Computed values

Formula	Symmetry	System	Theory	Result
Pt4Ag5	I4/mmm	(110) surface, sites: 1	RPA, on RPBE's structures	O adsorption energy (RPA) 1.44 eV
CuPtY	No. 44	(011) facet, sites: 1	RPA, on RPBE's structures	O adsorption energy (RPA) -1.57 eV; RPA adsorption energy of OH -1.50 eV; RPA adsorption energy of O relative to that of OH -0.07 eV